DFT results

the aqueous cleavage of the Ge-H bond of GeH2(GeH3)-H (a cluster model of germanium) by OH⁻ with N(CH3)4⁺, 3 further explicit waters, etchant at 1 mol/L, its parts already together, direct path with no adduct by LC-ωPBE-D3(BJ)/SMD//B3LYP-D4 (remark: this method missed its lab check; rough, as its top isn't a saddle; ωB97M-V's barriers for Ge and SiGe are far above those from measured etch rates) -> free energy of activation ΔG_act (25 °C, max. rise from reactants or any prior minimum) 114.5 kJ mol⁻¹, lg(k/s⁻¹) per bond from Eyring theory at 25 °C and c(preassociated etchant) = 1 mol/L -7.3
amorphous In-Ga-Zn oxide (In:Ga:Zn = 10:1:1), In atom (bonded to 5 O; 3.00 Å from the defect) at an O vacancy holding two H (charge +2; as one H on metal and a hydroxyl; the missing O was bonded to 3 In and 1 Ga; nearest metals Ga at 1.8 Å, In at 2.2 Å, In at 2.5 Å, In at 2.8 Å and In at 3.6 Å) by HSE06 on r2SCAN geometries (remark: such values missed their lab check, which had only other elements; a learned potential made the glass; includes a lasting rearrangement of the glass) -> ¹¹⁵In NQCC (C_Q) -256 MHz